Calculated properties

the Cd4(SH)S3Cl (001) surface (P2_1/m, #11) was studied in r2SCAN+rVV10, where its semilocal IP equals 6.25 eV and its electron affinity χ from a semilocal functional equals 4.30 eV.

Within r2SCAN+rVV10, the LiBaTeI (0001) surface (P-3m1, #164) (against: InP) is found to have a semilocal IP of 6.41 eV and an electron affinity χ from a semilocal functional of 3.46 eV.

Within r2SCAN+rVV10, the InCrNbO7 (0001) surface (P-3, #147) is found to have a semilocal IP of 9.27 eV and an electron affinity χ from a semilocal functional of 6.97 eV.

the Ba3AlHO4 (112) surface (I4/mcm, #140) (atoms: as cut) was studied in r2SCAN+rVV10, where its semilocal IP equals 2.49 eV and its electron affinity χ from a semilocal functional equals -1.66 eV.

the zircon-type scandium orthovanadate (100) surface was studied in r2SCAN+rVV10, where its semilocal IP equals 8.24 eV and its electron affinity χ from a semilocal functional equals 5.23 eV.

Within r2SCAN+rVV10, the ScClF2 (100) surface (C2/m, #12) is found to have a semilocal IP of 8.57 eV and an electron affinity χ from a semilocal functional of 4.07 eV.

Within r2SCAN+rVV10, the zinc metagermanate ilmenite (0001) surface (against: InP) is found to have a semilocal IP of 6.74 eV and an electron affinity χ from a semilocal functional of 3.57 eV.

the Li2PbTeO6 (010) surface (Pnn2, #34) was studied in r2SCAN+rVV10, where its semilocal IP equals 8.22 eV and its electron affinity χ from a semilocal functional equals 6.52 eV.

the Tl(SO4)F (110) surface (C2/c, #15) (atoms: as cut) was studied in r2SCAN+rVV10, where its semilocal IP equals 10.11 eV and its electron affinity χ from a semilocal functional equals 7.63 eV.

Within r2SCAN+rVV10, the francium oxide (0001) surface (R-3m, #166) is found to have a semilocal IP of 2.12 eV and an electron affinity χ from a semilocal functional of 1.07 eV.

the lithium aluminum ditelluride (101) surface (I-42d, #122) (atoms: as cut, against: water) was studied in r2SCAN+rVV10 (remark: from the mean of two faces 1.6 eV apart), where its semilocal IP equals 4.98 eV and its electron affinity χ from a semilocal functional equals 2.31 eV.

the Hg2(HF)(OH)2F2 (10-2) surface (P2_1, #4) was studied in r2SCAN+rVV10, where its semilocal IP equals 7.63 eV and its electron affinity χ from a semilocal functional equals 5.22 eV.